Calculated properties

TlAgHgTeSe (Pnma, no. 62)
functional: GGA-PBEsol
formation energy from the elements: -0.15 eV per atom

B2O3 (Aea2, no. 41), NM calculation
functional: r2SCAN meta-GGA
formation energy from the elements: -2.52 eV per atom
experimental value: B2O3 (amorphous): formation enthalpy -1254.5 kJ/mol, or -2.6005 eV/atom (298 K)

LiTlCl4 (C2/m)
functional: r2SCAN+rVV10
formation energy from the elements: -1.33 eV per atom

Cs2Ba2V3F12 (R-3m)
functional: r2SCAN+U
formation energy from the elements: -3.32 eV per atom

Ra2SiO4 (C2/m, no. 12)
functional: r2SCAN meta-GGA
formation energy from the elements: -3.09 eV per atom

Rb2MoF5 (P4/mmm)
functional: r2SCAN meta-GGA
formation energy from the elements: -2.84 eV per atom

Ru2AlSi (Fm-3m, no. 225)
functional: GGA-PBE
formation energy from the elements: -0.69 eV per atom

Sr5NbN5 (Pbcm, no. 57)
functional: HSE06 hybrid DFT
formation energy from the elements: -0.81 eV per atom

NaCl (C2/m)
functional: r2SCAN meta-GGA
formation energy from the elements: -2.02 eV per atom
experimental value: NaCl (halite, Fm-3m): formation enthalpy -411.15 kJ/mol (298 K)

Zr4PtSi4 (C2/m, no. 12)
functional: r2SCAN meta-GGA
formation energy from the elements: -1.03 eV per atom

Ca2Ir3Ga (R-3m, no. 166)
functional: r2SCAN meta-GGA
formation energy from the elements: -0.59 eV per atom

VMo4B15 (P-6m2, no. 187)
functional: GGA-PBE
formation energy from the elements: -0.35 eV per atom

SrLa3ZnNiO8 (Cm)
functional: r2SCAN+U
formation energy from the elements: -2.92 eV per atom

Tl4GeTe3 (I4/mcm, no. 140), NM calculation
functional: r2SCAN meta-GGA
formation energy from the elements: -0.22 eV per atom

CaSc2ThO6 (Pmc2_1, no. 26)
functional: r2SCAN meta-GGA
formation energy from the elements: -3.79 eV per atom

Li2GaAlSe4 (I-4)
functional: HSE06 hybrid DFT
formation energy from the elements: -1.14 eV per atom